{"compound": "SbTe3", "space_group": "Cmcm", "system": "(111) surface", "method": "r²SCAN+D4", "remark": "perhaps lowered by a distortion", "surface energy γ [J/m^2]": 0.11}
{"compound": "Ca7LaW7SbO32", "space_group": "P-4, no. 81", "system": "(102) surface", "method": "r²SCAN", "surface energy γ [J/m^2]": 0.80}
{"compound": "TiMnFe2Ni4Sb4", "space_group": "P-42m, no. 111", "system": "(110) surface", "method": "r²SCAN", "surface energy γ [J/m^2]": 1.39}
{"compound": "Sr4SnSe2S3", "space_group": "R-3m, no. 166", "system": "(0001) surface", "method": "r²SCAN", "remark": "may be polar", "surface energy γ [J/m^2]": 1.62}
{"compound": "KPa2ScP4", "space_group": "R-3m", "system": "(0001) surface", "method": "r²SCAN", "surface energy γ [J/m^2]": 0.57}
{"compound": "In6WO12", "space_group": "R-3", "system": "(0001) surface", "method": "r²SCAN", "surface energy γ [J/m^2]": 0.78}
{"compound": "Hf3SiO8", "space_group": "P-43m, no. 215", "system": "(110) surface", "method": "r²SCAN+rVV10", "surface energy γ [J/m^2]": 2.12}
{"compound": "Be3Hg2Si5As10", "space_group": "I-4, no. 82", "system": "(101) surface", "method": "r²SCAN+rVV10", "remark": "may be polar", "surface energy γ [J/m^2]": 1.04}